Computed values

SOGGA11 gives Mg2ZnV2O8 in C2/m a volume per atom of 11.7 Å^3/atom.
DFT-r2SCAN predicts that a (11-20)-oriented CuAcTeO6 surface in P312, No. 149 (7.8 Å slab) has a largest local spin magnetic moment μ_spin of 0.670 Bohr magnetons.
WC predicts that a (100)-oriented tin arsenide surface in I4mm, No. 107 (9.9 Å slab) has a density of states within about 0.2 eV of the Fermi energy of 0.581 states/eV per atom.
DFT-PBEsol gives Y substituting for Hf (6-fold site) in Ca4Hf4O11 in Pm (1 in 8) (remark: doubtful: two programs disagree under PBEsol) a substitution energy of -0.20 eV.
HSEsol gives GaIn3Se4Te4 in P1, No. 1 a calculated band gap of 1.29 eV.
DFT-HSE06 gives the point defect Cu_Pd in Ni2PtPdGe2 in P4mm, No. 99 (on 1 of 4 sublattice sites) a substitution energy of 1.66 eV.
DFT-HSE06 gives a (100)-oriented Zn4RuSc2 surface in P4/nmm, No. 129 (10.0 Å slab) a density of states within about 0.2 eV of the Fermi energy of 0.212 states/eV per atom.
DFT (LDA) predicts that a (100)-oriented Hg2MgTe3 surface in Cmc21, No. 36 (20.6 Å slab) has an electron affinity (EA) of 4.62 eV.
DFT-PBEsol predicts that ScTiCo2 in P4/mmm has a formation energy per atom of -0.41 eV atom⁻¹.
DFT-PBEsol predicts that the point defect Vac_O (q = 0) (site 5 of 5) in NbTaO5 in Cc, No. 9 (calculated in a cell of 28 atoms) has a largest local spin magnetic moment μ_spin of 0.307 Bohr magnetons.
DFT-HSE06 predicts that the point defect Ge_Bi (3-fold site) in HP-bismuth oxide (on 1 of 16 sublattice sites) (remark: doubtful: the cell isn't fully relaxed) has a calculated largest eigenvalue gap in the neighborhood of the Fermi level of 1.978 eV, a calculated ε(lowest unoccupied) − ε(highest occupied) of 1.978 eV, a net spin magnetization integrated over the cell of 1 Bohr magnetons and a largest local spin magnetic moment μ_spin of 0.136 Bohr magnetons. As measured, undoped Bi2O3 (P21/c) has a band gap of 2.9 eV.
DFT-r2SCAN gives a (100)-oriented Rh4Cr3 surface in C2/m, No. 12 (8.2 Å slab) (remark: doubtful) a density of states within about 0.2 eV of the Fermi energy of 1.181 states/eV per atom, a near-EF spin polarization of 17.97 % and a largest local spin magnetic moment μ_spin of 3.418 Bohr magnetons.
DFT-HSE06 predicts that the point defect Cl_O in ZnIrBa2O6 in Fm-3m, No. 225 (on 1 of 18 sublattice sites) (remark: not the ground state) has a net spin magnetization integrated over the cell of 8 Bohr magnetons and a largest local spin magnetic moment μ_spin of 1.414 Bohr magnetons.
r2SCAN+D3(BJ) predicts that Pd substituting for Ta (site 1 of 3) in TaSe2 in P-6m2 (1 in 16) has a mean distance between the dopant and its 6 nearest neighbours of 2.636 Å.
DFT (LDA) gives a (100)-oriented MoTa2 surface in P4/nmm, No. 129 (8.0 Å slab) (remark: doubtful: it includes the strain energy of another functional's geometry) a γ_surf of 3.47 J m⁻².
DFT-r2SCAN predicts that F substituting for N in TiZrCN in R3m (1 in 7) has a density of states within about 0.4 eV of the Fermi energy of 0.294 states/eV per atom.